Ni3Pd9B2 (P-3m1) by DFT-r2SCAN => mean atomic volume 13.8 Å³ per atom
NiPd2F6 (P42/mnm) by r2SCAN+U => shear modulus G 19 GPa, Young's modulus of elasticity 54 GPa
Rb₂Sn₂O₃ (R-3m, #166) by DFT-r2SCAN => formation energy per atom -1.57 eV per atom
Ga2ZrO5 (P21/c) by DFT-r2SCAN => formation energy per atom -2.67 eV per atom
Y₃CuO₅ (P2₁/m, #11) by DFT-r2SCAN => mean atomic volume 15.2 Å³ per atom
ThMnSiTe (Pmmn, #59) by r2SCAN+rVV10 => ρ 7.19 g/cm3, cohesive energy (E_coh) 4.95 eV per atom, density of states at the Fermi energy 0.111 per eV per atom
La₂NiFeO₆ (P2₁/c, #14) by r2SCAN+U => ρ 6.85 g/cm3, energy above the convex hull of competing phases 9 meV atom⁻¹, density of states at the Fermi energy 0.12 per eV per atom
Hf₃S₅ (P-1, #2) by r2SCAN+rVV10 => energy above the convex hull of competing phases -5 meV atom⁻¹, density of states at the Fermi energy 0.21 per eV per atom
Ti₄N₅ (I4/m, #87) by DFT-r2SCAN => mean atomic volume 10.2 Å³ per atom
Be₄AlHC₂O (P6₃mc, #186) by DFT-r2SCAN => formation energy per atom -0.70 eV per atom
Lu2ZrO5 (P21/c) by DFT-r2SCAN => formation energy per atom -3.80 eV per atom
Cu₂MnHfS₄ (P2₁/m, #11) by r2SCAN+rVV10 => ρ 5.45 g/cm3, energy above the convex hull of competing phases 39 meV atom⁻¹, cohesive energy (E_coh) 4.84 eV per atom
MnFeHfN₃ (P6₃mc, #186) by DFT-r2SCAN => ρ 7.75 g/cm3, energy above the convex hull of competing phases 33 meV atom⁻¹, cohesive energy (E_coh) 5.70 eV per atom
Cs5Au5HgBi4 (P2/m) by DFT-r2SCAN => formation energy per atom -0.41 eV per atom
Mo₂SiO₅ (R32, #155) by DFT-r2SCAN => formation energy per atom -2.28 eV per atom
Li₅InO₄ (Pmmn, #59) by DFT-r2SCAN => formation energy per atom -1.89 eV per atom